First-principles data

We ran GGA-PBEsol on GaAuBi2 in R3m, no. 160 and found that its DOS near E_F (about ±0.2 eV) is 0.538 states/eV per atom, its average electron speed at the Fermi level is 5.966 10⁵ m/s, its Hill-averaged shear modulus G_H is 3.11 GPa, its E_Hill is 9.12 GPa, its elastic stiffness c11 is 47.96 GPa and its elastic stiffness c12 is 41.41 GPa.

We ran DFT-LDA on Li2ZnSnS4 in I-42m, no. 121 and found that its Debye temperature from elastic constants is 295.7 K.

When MnIrCoGe in F-43m, no. 216 is calculated with r2SCAN meta-GGA, the volume per atom is 13.0 Å³/atom.

When AuCu3In2 in Amm2 is calculated with MACE-MPA-0 (machine-learned potential), the Hill-averaged shear modulus G_H is 23.41 GPa, the E_Hill is 64.96 GPa, the Poisson's ratio (Voigt–Reuss–Hill average) is 0.388, the v_L (polycrystal) is 3.498 km/s, the S-wave velocity of the polycrystalline material is 1.499 km/s and the Debye temperature from elastic constants is 198.5 K.

When MgB2GeO6 in R-3, no. 148 is calculated with MACE-MPA-0 (machine-learned potential), the softest optical mode frequency at q = 0 (negative if unstable) is 247.3 cm⁻¹.

We ran MACE-MPA-0 (machine-learned potential) on Hf2CP in P63/mmc, no. 194 and found that its softest optical mode frequency at q = 0 (negative if unstable) is 67.07 cm⁻¹.

When MgSnZn3O5 in Imm2 is calculated with HSE06 hybrid DFT, the volume per atom is 13.1 Å³/atom.

We ran PET-MAD-S 1.6 (machine-learned potential) on SnGeAs2 in I-42d (remark: doubtful: it relaxed to a cell whose proportions differ from the given one's by over 8%) and found that its softest optical mode frequency at q = 0 (negative if unstable) is 25.43 cm⁻¹.